Simulation summary

| crystal | system | functional | remark | zero-point correction to the transition-state energy (relative to the separated reactants) [eV] | zero-point correction to the adsorption energy before reaction [eV] | zero-point correction to the reaction energy (from the separated reactants to the separated products) [eV] |
|---|---|---|---|---|---|---|
| (111) surface of silicon with one F atop every top-layer Si atom | etch step (*Si)SiF3 + Cl(g) → *Si• + SiClF3(g) (Cl• breaking the last Si-Si back bond; once the site has reacted with 2 F2), 1.15 nm² cell | r2SCAN+rVV10 | an adsorbed atom starts beneath the surface; without the halogen atom's spin-orbit coupling | -0.01 | 0 | 0.02 |